DFT results

Q: What does r2SCAN+U+rVV10 give for monoclinic V3TeI4Cl3 in Cm, no. 8?
A: The electric field gradient V_zz at Te is -20.0 ×10²¹ V/m² and the quadrupole asymmetry parameter for tellurium is 0.54.

Q: What does r2SCAN give for SrMg5Au2 in Immm?
A: The electric field gradient V_zz at Sr is 6.44 ×10²¹ V/m², the quadrupole asymmetry parameter for strontium is 0.14, the absolute value of the nuclear quadrupole coupling constant of strontium is 47.5 MHz and the maximum strontium nuclear quadrupole resonance (NQR) frequency is 7.90 MHz.

Task: estimate the r2SCAN result for tetragonal LaPt3P in P4mm, no. 99.
Answer: electric field gradient V_zz at La 0.45 ×10²¹ V/m², quadrupole asymmetry parameter for lanthanum 0.00, absolute value of the nuclear quadrupole coupling constant of lanthanum 2.23 MHz, maximum lanthanum nuclear quadrupole resonance (NQR) frequency 0.479 MHz, electric field gradient V_zz at P -0.18 ×10²¹ V/m² and quadrupole asymmetry parameter for phosphorus 0.00

Q: What does r2SCAN give for tetragonal CrMn2Fe in P4/mmm, no. 123?
A: The electric field gradient V_zz at Cr is 3.33 ×10²¹ V/m², the quadrupole asymmetry parameter for chromium is 0.00, the absolute value of the nuclear quadrupole coupling constant of chromium is 12.1 MHz, the maximum chromium nuclear quadrupole resonance (NQR) frequency is 6.04 MHz, the electric field gradient V_zz at Mn is -2.86 ×10²¹ V/m² and the quadrupole asymmetry parameter for manganese is 0.92.

Task: estimate the r2SCAN+rVV10 result for orthorhombic KYHgSe3 in Cmcm, no. 63.
Answer: electric field gradient V_zz at K 0.118 ×10²¹ V/m², quadrupole asymmetry parameter for potassium 0.85, absolute value of the nuclear quadrupole coupling constant of potassium 0.171 MHz, maximum potassium nuclear quadrupole resonance (NQR) frequency 0.095 MHz, electric field gradient V_zz at Y 4.73 ×10²¹ V/m² and quadrupole asymmetry parameter for yttrium 0.08

Q: What does r2SCAN+rVV10 give for orthorhombic K3ClF2 in Immm, no. 71?
A: The electric field gradient V_zz at Cl is 0.99 ×10²¹ V/m², the quadrupole asymmetry parameter for chlorine is 0.02, the absolute value of the nuclear quadrupole coupling constant of chlorine is 1.95 MHz, the maximum chlorine nuclear quadrupole resonance (NQR) frequency is 0.977 MHz, the electric field gradient V_zz at F is 0.27 ×10²¹ V/m² and the quadrupole asymmetry parameter for fluorine is 0.78.

Task: estimate the r2SCAN+rVV10 result for monoclinic AgNb2Se2S4 in C2/m, no. 12.
Answer: electric field gradient V_zz at Se -10.9 ×10²¹ V/m² and quadrupole asymmetry parameter for selenium 0.77

Q: What does r2SCAN+rVV10 give for SrAcAgS3 in Cmcm?
A: The electric field gradient V_zz at Ag is 3.31 ×10²¹ V/m², the quadrupole asymmetry parameter for silver is 0.37, the electric field gradient V_zz at Sr is -4.13 ×10²¹ V/m², the quadrupole asymmetry parameter for strontium is 0.31, the absolute value of the nuclear quadrupole coupling constant of strontium is 30.5 MHz and the maximum strontium nuclear quadrupole resonance (NQR) frequency is 5.04 MHz.

Q: What does r2SCAN give for tetragonal WPd14Cu in P4/mmm, no. 123?
A: The electric field gradient V_zz at W is -2.59 ×10²¹ V/m², the quadrupole asymmetry parameter for tungsten is 0.00, the electric field gradient V_zz at Cu is 1.28 ×10²¹ V/m², the quadrupole asymmetry parameter for copper is 0.00, the absolute value of the nuclear quadrupole coupling constant of copper is 6.81 MHz and the maximum copper nuclear quadrupole resonance (NQR) frequency is 3.41 MHz.

Task: estimate the r2SCAN result for tetragonal RaNb5O8 in P4/m, no. 83.
Answer: electric field gradient V_zz at Ra 15.1 ×10²¹ V/m² and quadrupole asymmetry parameter for radium 0.00

Task: estimate the r2SCAN result for tetragonal Sr2Au4Al3Ge in P-4m2, no. 115.
Answer: electric field gradient V_zz at Sr 2.31 ×10²¹ V/m², quadrupole asymmetry parameter for strontium 0.69, absolute value of the nuclear quadrupole coupling constant of strontium 17.0 MHz, maximum strontium nuclear quadrupole resonance (NQR) frequency 2.73 MHz, electric field gradient V_zz at Ge -5.52 ×10²¹ V/m² and quadrupole asymmetry parameter for germanium 0.00

Q: What does r2SCAN give for cubic SrLaB12 in Fm-3m, no. 225?
A: The electric field gradient V_zz at Sr is 0.00 ×10²¹ V/m², the electric field gradient V_zz at La is 0.00 ×10²¹ V/m², the electric field gradient V_zz at B is -1.06 ×10²¹ V/m², the quadrupole asymmetry parameter for boron is 0.10, the absolute value of the nuclear quadrupole coupling constant of boron is 1.04 MHz and the maximum boron nuclear quadrupole resonance (NQR) frequency is 0.520 MHz.